When the surface reaction CHCCHCCHO_ads → CHCCHCCH_ads + O_ads on single-crystal Rh(100) is calculated with rev-vdW-DF2, the TS C···O distance (bond cleavage) is 2.07 Å, the ν‡ (magnitude of the imaginary frequency, fixed slab) is 345 cm^-1, the transition-state net Bader charge of the adsorbate is -1.12 e and the ZPE correction to E$_a$,fwd is -0.07 eV.